Calculations on the reaction SbH3(g) → SbH2* + H* (dissociative adsorption; SbH2 goes to the Ga atom and H to the P atom) at two bonded surface atoms (bare Ga and bare P) on clean GaP(110) (1.25 nm² cell) with HSE06-D3(BJ)//r2SCAN+rVV10 (remark: its k-points omit Γ, so the gap may be too wide) yield a calculated thin-slab band gap with surface states for the starting surface of 2.34 eV, an E_HOMO (slab, vs. vacuum, before reaction) of -6.03 eV, a pre-reaction slab LUMO (vs. vacuum) of -3.69 eV, a calculated thin-slab Eg at the TS including surface states of 2.32 eV and a calculated HOMO–LUMO gap of the thin slab with adsorbed reaction products (including surface states) of 2.33 eV. Calculations on the reaction Si-Si + HCl → Si-Cl + H-Si of one molecule with one Si-Si bond in Si₄₀O₇₀ model of amorphous SiOₓ with x = 1.75 (one site selected for a low-lying transition state, d(Si–Si) = 2.35 Å, attacked Si with 3 O and 1 Si neighbors, leaving Si with 3 O and 1 Si, ∠ at the latter = 102°, 103° and 132° from this bond) with rev-vdW-DF2 on r2SCAN+rVV10 geometries (remark: the same calculation in r2SCAN+rVV10 missed its lab check on reaction energies; the glass is a bond-switching model) yield an energy of the product minus that of the free molecule plus the empty glass of 0.34 eV. With r2SCAN with HSE06 band edges, we obtain for Sc at the Al position in ordered Ga₀.₁₂₅Al₀.₈₇₅N (Cm) (atomically ordered alloy, substitution at the 2a Wyckoff site, 4 neighbouring N atoms, average site–N distance 1.90 Å, atoms exchanged with the pure elements) (remark: not checked against measurements) an energy of defect formation with the Fermi level at the gap centre of 0.12 eV and an equilibrium charge state for a mid-gap Fermi level of 0.00 e. With r2SCAN+rVV10//rev-vdW-DF2, we obtain for the Rh(C₂H₄)₂/RhAl(110) adsorption system (Al/Rh-terminated, 5.9 AlCl/nm² preadsorbed) (simulation cell of 1.01 nm² in the surface plane) (remark: the same calculation in rev-vdW-DF2 missed its lab check on clean surfaces) a formation energy (reference species: Rh(s), CH₄(g), H₂(g)) of 3.10 eV and an adsorption energy difference from the bare surface (positive if weaker) of -0.34 eV. Calculations on O3 adsorbed on bare Ni(100) (coverage 1.04 per nm², intact) with r2SCAN+rVV10 (remark: at best metastable, as a reacted form is lower in r2SCAN+rVV10) yield a shortest O(adsorbate)-Ni(surface) bond length of 1.89 angstrom and a maximum change in O–O bond length upon adsorption of 0.195 angstrom. With r2SCAN meta-GGA, we obtain for an ordered alloy with Ta on 1 of 16 Cu sites in Cu (Fm3̄m) (neutral Cu₁₅Ta cell, space group Im-3m) (remark: good to about 1 Å³) a volume change per Ta atom relative to the pure host of 7.8 Å3. With RPBE//r2SCAN+rVV10, we obtain for the reaction Cu(CH3COO)2* → Cu vacancy + Cu(CH3COO)2(g) at a top Cu atom (originally bonded to 4 Cl) on CuCl2(001) (1.67 nm² cell) (remark: not checked against measurements; a lower magnetic state may exist; its electronic state is in doubt) an energy required for desorption of the etch product of -0.38 eV. With harmonic transition-state theory on r2SCAN+rVV10//rev-vdW-DF2, we obtain for the TiSi₂(131) surface step SiBrI₃(ad) → SiBrI₂(ad) + I(ad) (Strukturbericht C54, Si/Ti-terminated, cell edges a < b < c) (remark: the same calculation in rev-vdW-DF2 missed its lab check on barriers; it probably has a faster way to split; an earlier saddle may be higher; a reactant or product has no intact minimum; further bonds break past the saddle) a 300 °C reverse rate constant per site at unit coverages, log10(k/s⁻¹) of 2.2. Calculations on an O atom (bonded to 2 Ga and 1 Zn; 3.52 Å from the defect) at an O vacancy holding one H (charge -1; as H on metal; the missing O was bonded to 2 Ga and 1 Zn; nearest metals Ga at 1.6 Å, Zn at 1.8 Å, Ga at 3.1 Å, Zn at 3.4 Å and Ga at 3.5 Å) in amorphous ternary oxide containing gallium and zinc in a mole ratio of 2 to 1 with LAK on r2SCAN geometries (remark: such values missed their lab check; a learned potential made the glass; metals trap two of the electrons) yield a nuclear quadrupole coupling constant C_Q of ¹⁷O of 5.33 MHz. With LAK on r2SCAN geometries, we obtain for an O atom (bonded to 3 In; 2.38 Å from the defect) at an O vacancy holding one H (charge -1; as H on metal; the missing O was bonded to 3 In; nearest metals In at 1.7 Å, In at 1.7 Å, In at 2.2 Å, Zn at 3.1 Å and Zn at 3.3 Å) in InGaZnO₄ (amorphous, low density, 4.75 g/cm³) (remark: such values missed their lab check; a learned potential made the glass; it may ionize in a larger cell; metals trap two of the electrons, and in HSE06 such forms are almost never as stable as charge +1) a nuclear quadrupole coupling constant C_Q of ¹⁷O of 3.56 MHz. Calculations on a surface Hf atom (bonded to 6 O, and to O of the adsorbate; 1.6 Å below the adsorbate-free surface's top heavy atom; one of 3 alike) beside intact adsorbed Co(CO)3(NO) on hydroxylated monoclinic HfO2(-111), with 2.3 terminal OH and 2.3 bridging OH per nm² (coverage 0.76 per nm²) with PBEsol ΔSCF on r2SCAN+rVV10 geometries (remark: its lab check passed, but had no case like this; a bond of the surface opens; less sure for a transition metal in a compound) yield a ΔEB(Hf 4f7/2) relative to the substrate line of 0.15 eV. With ωB97X-D3(BJ), we obtain for the gas-phase insertion transition state [SiH₂I₂···SiHCl]‡ leading to SiH₂ISiHClI (S = 0 pathway) a d(Si–I) of the breaking bond of 2.55 angstrom, a Si-I Mayer bond order (breaking bond) of 0.83, a silicon–silicon separation in the developing bond of 2.54 angstrom, a Mayer bond order of the nascent Si–Si bond of 0.66, a bond-forming Si···I distance of 2.66 angstrom and a BO_Mayer(Si–I) of the forming bond of 0.70. Calculations on NH₂* on hfac-precovered Ru(0001) (1.3 hfac/nm²) (1.59 nm² cell, hfac: hexafluoroacetylacetonate) with rev-vdW-DF2 yield a shortest adsorbate-to-substrate N–Ru bond distance of 2.11 angstrom and a longest N-H bond length in the adsorbate of 1.03 angstrom. Calculations on the gas-phase protolysis Si(CH3)4 + CH3C(O)OH → Si(CH3)3(OC(CH3)(O)) + CH4 with transition-state theory with Eckart tunneling on CCSD(T)//ωB97X-D3(BJ) (remark: the same calculation in ωB97M-V missed its lab check on rates) yield a decadic logarithm of the reaction rate constant in cm³ per molecule per second at 100 °C in the high-pressure limit of -39.0, a decadic logarithm of the reaction rate constant in cm³ per molecule per second at 200 °C in the high-pressure limit of -34.0, a decadic logarithm of the reaction rate constant in cm³ per molecule per second at 300 °C in the high-pressure limit of -30.6 and a decadic logarithm of the reaction rate constant in cm³ per molecule per second at 400 °C in the high-pressure limit of -28.3. Calculations on SiHMe3 adsorbed on bare GaAs(110) (coverage 0.74 per nm², intact) with HSE06-D3//r2SCAN+rVV10 (remark: the same calculation in r2SCAN+rVV10 missed its lab check) yield an E_ads (negative for stable adsorption) of -0.84 eV. With harmonic transition-state theory on RPBE//rev-vdW-DF2, we obtain for the reaction IrCp(CO)2* → Ir(cyclo[CCHCHCHCH])(CO)2* + H* on Ir(211) precovered with 7.7 O per nm² (1.82 nm² cell) (remark: an adsorbed state may be short-lived; may be too fast, as any rise to the separated fragments isn't counted; further bonds break past the saddle; the reactant is unbound in this method, so this means little) a log10(k1/s⁻¹), forward step, T = 200 °C of 6.7, a log10(k1/s⁻¹), forward step, T = 300 °C of 7.8 and a log10(k1/s⁻¹), forward step, T = 400 °C of 8.6. With RPBE, we obtain for Cl at the Se position in 2H-WSe₂ (P6₃/mmc) (2H polytype, lattice parameters from experiment, C3v defect in the +1 charge state) an average distance between the defect Cl atom and 3 neighboring W atoms of 2.475 angstrom. With r2SCAN meta-GGA, we obtain for Ir at the In position in ordered In₀.₁₂₅Al₀.₈₇₅N (Cm) (ordered alloy) a minimum Ir–N interatomic distance in charge state -1 of 2.08 angstrom, a Δr(Ir) from the lattice site, q = -1 of 0.20 angstrom, a minimum Ir–N interatomic distance in charge state -2 of 2.02 angstrom and a Δr(Ir) from the lattice site, q = -2 of 0.48 angstrom. With r2SCAN meta-GGA, we obtain for an O atom (bonded to 1 In and 2 Ga; 3.27 Å from the defect) at an O vacancy with one H 2.8 Å away (charge -1; as H on metal; the missing O was bonded to 3 In and 1 Ga; the metals nearest to the vacant site are Ga at 1.4 Å, In at 2.0 Å, In at 2.5 Å, In at 3.6 Å and Ga at 3.9 Å) in amorphous In-Ga-Zn oxide (In:Ga:Zn = 3:1:1) (remark: not checked against measurements; a learned potential made the glass; metals trap two of the electrons, and in HSE06 such forms are almost never as stable as charge +1; without the cell's charged background, about 0.2 eV higher per unit of positive charge; with the core hole its sign may differ) an initial-state contribution to the O 1s binding energy shift from the average over O atoms in the defect-free film of 0.27 eV and a ΔEB(O 1s, initial state) with respect to the same site in the defect-free cell of -0.32 eV. Calculations on an ordered monolayer of the carboxylic acid C5H10O2 (R-COOH → RCOO* + ½ H2, R = butyl) on unpassivated θ-TaN(0001), Ta-terminated (2-molecule cell, 5.38 molecules/nm²) with optB88-vdW on rev-vdW-DF2 geometries (remark: this kind of calculation missed its lab check; such changes were mostly too negative; noisy by about 0.05 eV; a carboxylate has bent over, and binds through its carbon too) yield a work function shift ΔΦ on coating of -1.66 eV. With r2SCAN ΔSCF, we obtain for Al on Ga's site next to Ge on Ga's site in wurtzite GaN (P63mc) (charge +1, atom: Ge with 4 N at 1.88 to 1.89 Å, part of the defect) (remark: such values missed their lab check) a Ge 2p core-level shift with respect to Ge_Ga in the +1 charge state of 0.00 eV, a Ge 2p initial-state CLS vs. Ge_Ga (q = +1) of -0.01 eV and a final-state contribution to the Ge 2p core-level shift relative to Ge on the Ga site in charge state +1 of 0.01 eV. With r2SCAN+rVV10, we obtain for a zb-AlN supercell whose cation sublattice is 2.08% calcium and whose anion sublattice is 2.08% oxygen (no applied stress, one SQS realization with cell contents Al₄₇CaN₄₇O) a mean Bader charge on Al atoms of 2.49 e, a mean Bader charge on Ca atoms of 1.42 e, a mean Bader charge on N atoms of -2.48 e and a mean Bader charge on O atoms of -1.74 e. With HSE06 on r2SCAN geometries, we obtain for an O atom (bonded to 2 Ga and 1 Zn; 3.73 Å from the defect) at interstitial H (charge -1; as H on metal; nearest metals Zn at 1.7 Å, Zn at 1.8 Å, Zn at 1.9 Å, Ga at 3.5 Å and In at 3.5 Å) in amorphous In-Ga-Zn-O (In:Ga:Zn = 2:1:3) (remark: such values missed their lab check; a learned potential made the glass; usually not the lowest form at this charge; includes a lasting rearrangement of the glass) a nuclear quadrupole coupling constant C_Q of ¹⁷O of 4.25 MHz. With HSE06 hybrid DFT, we obtain for a Ga vacancy near the interface of pseudomorphic Al0.25Ga0.75N on GaN(0001) (4.2 Å into the GaN from interface 2, the N face, (000-1), of GaN against Al0.25Ga0.75N, at a site bonded to 4 N) (remark: one site in one model; this method missed its lab check) an ε(0/-1) − E_VBM, GaN of 1.39 eV, a CTL (0/-1) depth below the GaN CBM of 1.82 eV, an ε(0/-1) − E_VBM, Al₀.₂₅Ga₀.₇₅N of 1.56 eV, a CTL (0/-1) depth below the Al₀.₂₅Ga₀.₇₅N CBM of 2.15 eV, an ε(-1/-2) − E_VBM, GaN of 1.82 eV and a CTL (-1/-2) depth below the GaN CBM of 1.40 eV.